Computed values

According to rev-vdW-DF2, an ordered monolayer of the phosphonic acid C12H27O3P (R-PO(OH)2 → RPO3H* + ½ H2, R = dodecyl) on adsorbate-free Cu(100) surface (4.51 molecules/nm², 2 per cell) (remark: this kind of calculation missed its lab check) has a monolayer thickness (from the uncoated surface's top atom to the molecules', not counting H) of 15.2 Å.